Simulation summary

formula & case & functional & remark & sublimation entropy ΔS_sub at 298 K and 1 bar [J/(mol K)] \\
\hline
solid Ni(C6H14NO)2 (C6H14NO has SMILES CN(C)C(C)(C)C[O-]) & molecular crystal, space group Pbca, 4 formula units per primitive cell & rev-vdW-DF2 & this method missed its lab check on differences between like compounds; probably too high, as the crystal has no thermal expansion or disorder & 220 \\
sublimation 1/2 Cu2(C14H25N2O)2(s) → CuC14H25N2O(g) (C14H25N2O has SMILES COC(=NC1CCCCC1)[N-]C1CCCCC1) & molecular crystal, space group P21/c, 2 formula units per primitive cell & rev-vdW-DF2 & this method missed its lab check on differences between like compounds; probably too high, as the crystal has no thermal expansion or disorder; a very soft mode may overstate the entropy and pressure & 262 \\
the sublimation Al2(NHtBu)2Cl4(s) → Al2(NHtBu)2Cl4(g) & molecular crystal, space group P21/c, 2 formula units per primitive cell, hypothetical packing copied from the Ga analogue & rev-vdW-DF2 & this method missed its lab check on differences between like compounds; probably too high, as the crystal has no thermal expansion or disorder; a very soft mode may overstate the entropy and pressure & 227 \\
Ti(C7H13BN)Cl3 crystal & molecular crystal, space group P21, 2 formula units per primitive cell & rev-vdW-DF2 & this method missed its lab check on differences between like compounds; probably too high, as the crystal has no thermal expansion or disorder & 210 \\
sublimation Ga2(C2H4S2)2(Me)2(s) → Ga2(C2H4S2)2(Me)2(g) (C2H4S2 has SMILES [S-]CC[S-]) & molecular crystal, space group P-1, 1 formula unit per primitive cell & rev-vdW-DF2 & this method missed its lab check on differences between like compounds; probably too high, as the crystal has no thermal expansion or disorder; a free molecule has an imaginary mode & 230 \\
solid C6H18Ge2S (SMILES [CH3][Ge]([CH3])([CH3])[S][Ge]([CH3])([CH3])[CH3]) & molecular crystal, space group C2/c, 2 formula units per primitive cell, hypothetical packing copied from the Si analogue & rev-vdW-DF2 & this method missed its lab check on differences between like compounds; probably too high, as the crystal has no thermal expansion or disorder & 206 \\
solid Ru(C5H5)(CO)2I & molecular crystal, space group P21/c, 4 formula units per primitive cell, an ordered model of a disordered crystal & rev-vdW-DF2 & this method missed its lab check on differences between like compounds; probably too high, as the crystal has no thermal expansion or disorder & 203 \\
sublimation Ga2(C8H18As)2(Et)4(s) → Ga2(C8H18As)2(Et)4(g) (C8H18As has SMILES CC(C)(C)[As-]C(C)(C)C) & molecular crystal, space group P2/c, 2 formula units per primitive cell, hypothetical packing copied from the In analogue & rev-vdW-DF2 & this method missed its lab check on differences between like compounds; probably too high, as the crystal has no thermal expansion or disorder & 254 \\
solid C12H28GeO4 (SMILES CC(C)[O][Ge]([O]C(C)C)([O]C(C)C)[O]C(C)C) & molecular crystal, space group I41/a, 2 formula units per primitive cell & rev-vdW-DF2 & this method missed its lab check on differences between like compounds; probably too high, as the crystal has no thermal expansion or disorder & 259 \\
the sublimation 1/2 Ga2(C8H15N2)2(Et)4(s) → GaC12H25N2(g) (C8H15N2 has SMILES CCC(C)N=C1CCC[N-]1) & molecular crystal, space group P21/c, 2 formula units per primitive cell, hypothetical packing copied from the Al analogue & rev-vdW-DF2 & this method missed its lab check on differences between like compounds; probably too high, as the crystal has no thermal expansion or disorder & 257 \\
sublimation 1/2 Zr2(C8H13O3)2(OiPr)6(s) → ZrC17H34O6(g) (C8H13O3 has SMILES CC([O-])=CC(=O)OC(C)(C)C) & molecular crystal, space group P-1, 2 formula units per primitive cell & rev-vdW-DF2 & this method missed its lab check on differences between like compounds; probably too high, as the crystal has no thermal expansion or disorder; a very soft mode may overstate the entropy and pressure & 335 \\
solid Ga(C7H13N2)(Me)2 (C7H13N2 has SMILES CN=C(C)C=C(C)[N-]C) & molecular crystal, space group Pmmn, 2 formula units per primitive cell, hypothetical packing copied from the Al analogue & rev-vdW-DF2 & this method missed its lab check on differences between like compounds; probably too high, as the crystal has no thermal expansion or disorder & 214 \\
solid C3H9Cl3N2Si (SMILES CN(C)N(C)[Si](Cl)(Cl)Cl) & molecular crystal, space group P21/c, 4 formula units per primitive cell & rev-vdW-DF2 & this method missed its lab check on differences between like compounds; probably too high, as the crystal has no thermal expansion or disorder & 195 \\
sublimation Al2(NEt2)2(tBu)2Cl2(s) → Al2(NEt2)2(tBu)2Cl2(g) & molecular crystal, space group P-1, 1 formula unit per primitive cell, hypothetical packing copied from the Ga analogue & rev-vdW-DF2 & this method missed its lab check on differences between like compounds; probably too high, as the crystal has no thermal expansion or disorder & 235 \\
sublimation of 1/2 Ta2Br10(s) to TaBr5(g) & molecular crystal, space group C2/m, 3 formula units per primitive cell & rev-vdW-DF2 & this method missed its lab check on differences between like compounds; probably too high, as the crystal has no thermal expansion or disorder & 194 \\
solid Sn(dmae)2 & molecular crystal, space group Aea2, 2 formula units per primitive cell & rev-vdW-DF2 & this method missed its lab check on differences between like compounds; probably too high, as the crystal has no thermal expansion or disorder & 193 \\